Calculated properties

The (110) facet of ordered Mg0.25Hg0.5Zn0.25Se in I-4, #82 was studied in r2SCAN+rVV10, where its surface energy σ equals 0.44 J m⁻².

The (012) facet of NbCuGe in Pnma, #62 was studied in r2SCAN, where its surface energy σ equals 1.88 J m⁻².